transition-state theory on r²SCAN+rVV10 gives the reaction Hf(NMe2)4 → C8H23HfN4* + H* (by C-H scission; Hf(NMe2)4 = tetrakis(dimethylamido)hafnium) at a full inhibitor layer of butanoic acid (bound by nPrCOOH → C4H7O* + O* + ½ H2; 4.0 per nm²) on bare W(110) (1.48 nm² cell, gas at 10 Pa) (remark: not checked against measurements; a product has no bond to the surface, and might desorb; an unconfirmed saddle; with estimated vibrations) a log10 of the reverse rate constant in s⁻¹ at 250 °C of 11.2.
transition-state theory on optB88-vdW//r²SCAN+rVV10 predicts that the reaction RuO4 → RuO3* + O* at a full inhibitor layer of N,N-dimethylaniline (bound by PhNMe2 → C8H10N* + ½ H2; 2.2 per nm²) on bare TiN(100) (1.78 nm² cell, gas at 10 Pa) (remark: not checked against measurements; an unconfirmed saddle; its electronic state is in doubt; with estimated vibrations) has a log10 of the reverse rate constant in s⁻¹ at 250 °C of 9.0 and a decadic logarithm of the reaction probability per incident molecule at 250 °C of 0.0.
transition-state theory on rev-vdW-DF2//r²SCAN+rVV10 predicts that the reaction [C2H5O]* + HfCl4 → Cl* + [C2H5O]HfCl3* at a full inhibitor layer of ethanol (bound by EtOH → C2H5O* + ½ H2; 5.7 per nm²), less one molecule per cell, on clean Ru(0001) (1.57 nm² cell, gas at 10 Pa) (remark: not checked against measurements; an unconfirmed saddle; with estimated vibrations) has a log10 of the reverse rate constant in s⁻¹ at 250 °C of 10.8 and a decadic logarithm of the reaction probability per incident molecule at 250 °C of 0.0.